Computed values

r2SCAN+U run on Co7Cs7O16 (P-4), element: Cs finished: mean binding energy of Cs in the voids = 2.65 eV per atom, swelling on filling with Cs = 3.2 %, energy above rivals once filled with Cs = 77 meV per atom